formula, symmetry, case, method, lowest optical phonon at the zone centre (negative if imaginary) [cm⁻¹]
ZnTe (zinc telluride), No. 181, ε_biax = -1.2% in the (11-20) plane, DFT (PBEsol), 45.62